MACE-MPA-0 (machine-learned potential) run on Li2 Nb2 Se3 Te1 (space group P3m1, no. 156) finished: ΔEf = -1.0 eV per atom
GGA-PBEsol run on Ag1 Cu1 Sc1 Y1 (space group P4mm, no. 99) finished: direction-averaged resistivity scaling figure of merit (ρ0λ) = 13.48 10⁻¹⁶ Ω m², basal-plane resistivity scaling figure of merit (ρ0λ) = 11.46 10⁻¹⁶ Ω m², ρ × λ parallel to the c axis = 20.85 10⁻¹⁶ Ω m², Poisson's ratio (Voigt–Reuss–Hill average) = 0.305, speed of sound (longitudinal, polycrystalline) = 4.573 km s⁻¹, polycrystalline transverse sound velocity = 2.421 km s⁻¹
SevenNet-l3i5 (machine-learned potential) run on O1 Ti6 (space group P-31m, no. 162), +1% biaxial strain in the (11-20) plane finished: strain energy per atom = 1.812 meV/atom, average in-plane stress (σxx + σyy)/2 (tensile > 0) = 1.868 GPa
MACE-MPA-0 (machine-learned potential) run on Cd2 Cu1 (space group P4/mmm, no. 123) finished: cell volume per atom = 18 Å³ per atom
TPSS run on Cd3 Pb1 Se4 (space group R3m, no. 160) finished: calculated min. direct gap = 1.225 eV
LDA run on Pt3 S8 Zr1 (space group P-3m1, no. 164) (remark: doubtful: it relaxed to a cell whose proportions differ from the given one's by over 8%) finished: cell volume per atom = 18 Å³ per atom
r²SCAN run on germanium-IV finished: density of states N(E) averaged over approximately EF ± 0.4 eV = 0.188 states/eV per atom, highest Γ-point phonon frequency of the simulation cell = 248.6 cm-1
PET-OMAD-S (machine-learned potential) run on C1 Ge3 Sn4 (space group P3m1, no. 156) finished: lowest zone-centre optic mode frequency (negative when imaginary) = 31.22 cm-1